First-principles data

Calculations on a neutral Pd vacancy in MgHf3Pd4 in P4/mmm (32-atom cell, from the pure elements) with PET-OMat-S (machine-learned potential) yield a defect formation energy of 2.19 eV.

With SevenNet-0 (machine-learned potential), we obtain for a neutral vacant Sb site (next to 2 Ba, 3 Ga and 1 Sn) in BaGaSnSb₃ in #11 (24-atom cell, from the pure elements) a defect formation energy of 0.84 eV.

With PBEsol, we obtain for a neutral La-on-Cu antisite (6-fold site) in LaCu₇O₁₂ in #204 (40-atom cell, from the pure elements) a defect formation energy of -4.27 eV.

Calculations on a neutral vacant Fe site (site 1 of 3) in Sr₄Fe₃IrSi₄ in #115 (24-atom cell, from the pure elements) with r2SCAN yield a defect formation energy of 0.86 eV.

Calculations on a neutral vacant Cu site (next to 2 Au, 3 Cu and 5 Sn) in AuCu₅Sn₄ in #1 (30-atom cell, from the pure elements) with r2SCAN yield a defect formation energy of -0.46 eV.

Calculations on a neutral H interstitial in GeCr₂VSe₆ in #146 (40-atom cell, from the pure elements) with r2SCAN yield a defect formation energy of 0.98 eV.

Calculations on a neutral Ga-on-Al antisite in InGa3Al2P6 in C222 (24-atom cell, from the pure elements) with SOGGA (remark: doubtful: it includes the strain energy of another functional's geometry) yield a defect formation energy of 0.24 eV.

With PBEsol, we obtain for a neutral P-on-Ga antisite (site 3 of 6) in InGa₆P₃Sb₄ in #8 (42-atom cell, from the pure elements) a defect formation energy of 1.85 eV.

With r2SCAN, we obtain for a neutral Cu vacancy (11-fold site) in CaCu8As4 in I4/m (26-atom cell, from the pure elements) a defect formation energy of 0.40 eV.

With HSE06, we obtain for a neutral Se-on-Te antisite in ordered Cs₀.₅Rb₀.₅Te₀.₅Se₀.₅ in #156 (36-atom cell, from the pure elements) (remark: doubtful: it includes the strain energy of another functional's geometry) a defect formation energy of -0.19 eV.

With PBEsol, we obtain for a neutral H interstitial in Ga₄Al₃P₃As₄ in #8 (28-atom cell, from the pure elements) (remark: doubtful) a defect formation energy of 1.68 eV.

Calculations on a neutral vacant P site (site 1 of 2) in ordered Sr₂PCl₀.₅Br₀.₅ in #10 (32-atom cell, from the pure elements) with PBEsol yield a defect formation energy of 3.53 eV.